First-principles data

AsI3Na (C2/m) by r2SCAN+rVV10 -> mean Bader charge (Na) 0.86 e, mean Bader charge (As) 0.39 e, mean Bader charge (I) -0.42 e
CMg2NTi4 (P-3m1) by DFT-r2SCAN -> mean Bader charge (Mg) 1.14 e, mean Bader charge (Ti) 0.57 e, mean Bader charge (C) -2.59 e, mean Bader charge (N) -2.00 e
Hf7Sc (Immm) by DFT-r2SCAN -> mean Bader charge (Sc) 1.35 e, mean Bader charge (Hf) -0.19 e
AuTi5Zn4 (Pmmm) by DFT-r2SCAN -> mean Bader charge (Ti) 1.06 e, mean Bader charge (Au) -1.55 e, mean Bader charge (Zn) -0.93 e
Sr8RhAu2 (C2/m) by DFT-r2SCAN -> mean Bader charge (Sr) 0.98 e, mean Bader charge (Rh) -2.98 e, mean Bader charge (Au) -2.43 e
Al11Zn18 (Cm) by DFT-r2SCAN -> mean Bader charge (Zn) -0.28 e, mean Bader charge (Al) 0.45 e
TiV5W4 (P4/mmm) by DFT-r2SCAN -> mean Bader charge (Ti) 0.75 e, mean Bader charge (V) 0.51 e, mean Bader charge (W) -0.83 e
N3Sc2Y (P-3m1) by DFT-r2SCAN -> mean Bader charge (Y) 1.93 e, mean Bader charge (Sc) 1.89 e, mean Bader charge (N) -1.91 e